formula & symmetry & system & functional & N(E) within ~0.2 eV of E_F [states/eV per atom] \\
\hline
SrIr4Ga2Ge4(0 0 1) surface & #121 & 4.5 Å film & HISS & 0.504 \\